Computed values

| Formula | Case | Method | Remark | +1/0 CTL referenced to the 4H-SiC VBM [eV] |
|---|---|---|---|---|
| a regular C-C bond with added Cl near the interface of SiO2 on the polar faces of 4H-SiC (model 4) | 1.1 Å into the 4H-SiC from interface 1, the Si face, (0001), of 4H-SiC against SiO2 | r2SCAN meta-GGA | one site in one model; a metastable level in HSE06; the passivant doesn't stay bonded at the defect; the defect moves or rebonds away from this site; the same calculation in HSE06 missed its lab check | 1.00 |